Crystal & Case & Functional & Surface energy γ [J/m^2] \\
\hline
monoclinic Ba2BiTaO6 & (010)-oriented surface, film thickness 12.2 Å & SevenNet-0 (machine-learned potential) & 0.55 \\